Calculations on CdAs2 (I4122) (+0.8% biaxial strain in the (100) plane) with DFT-PBEsol yield a strain energy per atom of 0.490 meV atom⁻¹ and an average of the two in-plane principal stresses (tension taken as positive) of 0.425 GPa.
With PET-OMAD-S (machine-learned potential), we obtain for Ir2CuAl4 (R-3m) (biaxial ε∥ = +1%, (0001) plane) a strain energy per atom of 2.802 meV atom⁻¹ and an average of the two in-plane principal stresses (tension taken as positive) of 3.063 GPa.